DFT results

With BEEF-vdW, we obtain for orthorhombic Cu3NiSe2S2 in Cmm2 a N(E) within ~0.2 eV of E_F of 0.788 states/eV per atom.
Calculations on orthorhombic Cd3CaO4 in Cmmm with hybrid DFT (HSE06) yield a theoretical energy band gap of 1.55 eV.
Calculations on ScCr2Ge2 in I4/mmm (-1% biaxial strain in the (001) plane) with DFT-PBEsol yield a net spin moment of 0.00 Bohr magnetons per atom.
Calculations on tetragonal Ti5Co4Cu in P4/mmm with DFT-PBEsol yield an a-axis lattice constant of 2.928 Å, a c of 15.04 Å, a mass per unit volume of 6.937 g/cm3 and an average nearest-neighbor distance ⟨d_NN⟩ of 2.546 Å.
Calculations on Pt3Ag7 in C2/m (-0.75% biaxial strain in the (001) plane) with DFT (r2SCAN) yield an a-axis lattice constant of 14.44 Å, a b of 4.028 Å, a c of 5.751 Å, a mass per unit volume of 13.55 g/cm3, an average nearest-neighbor distance ⟨d_NN⟩ of 2.824 Å and a distance from platinum to the closest atom in its first coordination shell of 2.793 Å.
Calculations on monoclinic C3H3BrN2S3 in P21/m with HSE06+D3(BJ) yield an E_form of 0.12 eV/atom.
Calculations on tetragonal TiAg in P4/mmm with DFT (r2SCAN) yield a theoretical energy band gap of 0.00 eV.
Calculations on cubic UV2 in Fd-3m ([001] axis strained uniaxially by +4.5%) with DFT (r2SCAN) (remark: without LO-TO splitting) yield a highest optical phonon frequency at Γ of 318 1/cm.
With MS2, we obtain for RuPt in Pm-3m an average volume per atom of 14.5 Å³ per atom.
With hybrid DFT (HSE06), we obtain for Mg2Zn2S3Se in Cmm2 a theoretical energy band gap of 3.43 eV.
With DFT-PBEsol, we obtain for CsCaSbCl6 in P312 (+1% biaxial strain in the (0001) plane) an average volume per atom of 35.6 Å³ per atom.
Calculations on hexagonal MgY2SnO6 in P-6m2 with MS2 yield a theoretical minimum direct energy gap of 1.462 eV.
With DFT (r2SCAN), we obtain for monoclinic ordered Hf0.75Zr0.25O2 in Cm an E_form of -3.78 eV/atom.
Calculations on rhombohedral HfZr2S3Se3 in R3 with B3LYP yield a theoretical minimum direct energy gap of 2.439 eV and a median optical transition energy of 5.359 eV.
With vdW-DF-C09, we obtain for anti-CdCl2-type Y2C ([11-20]–[0001] shear strain: +1.12%) a N(E) within ~0.2 eV of E_F of 0.926 states/eV per atom, an average band velocity magnitude at E_F of 2.255 10⁵ m/s, a strain-induced change in total energy of 0.112 meV atom⁻¹ and a tangential stress of 0.154 GPa.
Calculations on monoclinic Mo5Cu2 in C2/m with DFT-PBEsol yield an average volume per atom of 14.5 Å³ per atom.
With vdW-DF2, we obtain for hexagonal Cu2SnSb in P-6m2 (same cell size and shape as Ni2SnSb) a N(E) within ~0.2 eV of E_F of 0.374 states/eV per atom.
With TPSS, we obtain for cubic Ca8Ir in Fm-3m (remark: doubtful: it includes the strain energy of another functional's geometry) an E_form of -0.10 eV/atom.
Calculations on rhombohedral Sr4Te3 in R-3m ([1-100] axis strained uniaxially by -1.6%) with HSE12 yield a theoretical energy band gap of 0.00 eV.
Calculations on tetragonal Pd5Mn2Sb in I4/mmm with r2SCAN+rVV10 yield a N(E) within ~0.2 eV of E_F of 0.363 states/eV per atom and a largest local magnetic moment (spin contribution) of 4.176 μB.
With MS-B86bl, we obtain for tetragonal CuAl2AsSe2 in I-4m2 a m_e* of 0.18 m_e.
Calculations on tetragonal MgSiBi2 in P4/mmm with optB88-vdW yield a theoretical energy band gap of 0.00 eV.
Calculations on monoclinic TiAsO4F in C2/m with hybrid DFT (HSE06) yield a theoretical energy band gap of 4.78 eV.
With PET-MAD-S 1.6 (machine-learned potential), we obtain for orthorhombic Y3GaSe2 in Immm a modulus of rigidity (Hill average) of 48.97 GPa, an E_VRH of 119.7 GPa, a Voigt-Reuss-Hill Poisson ratio ν_VRH of 0.222, a longitudinal wave velocity of the polycrystalline aggregate of 5.004 km s⁻¹, a shear sound speed (polycrystalline) of 2.990 km s⁻¹ and a Debye temperature from elastic constants of 337.0 K.